First-principles data

We ran a learned potential on a-Ta0.45Si0.35La0.2O1.06N0.71 and found that its dens. is 6.221 g/cm3, its atomic number density is 71.10 atoms/nm³ and its mean cation coordination number is 5.308.

We ran r2SCAN+rVV10 on amorphous Ge24Sb20Te30Se26 (remark: a learned potential made the glass) and found that its dens. is 5.299 g/cm3, its elastic modulus is 22.4 GPa, its mean coordination number is 2.76, its average bond distance is 2.669 angstrom and its energy of formation ΔEf is -0.0594 eV/atom.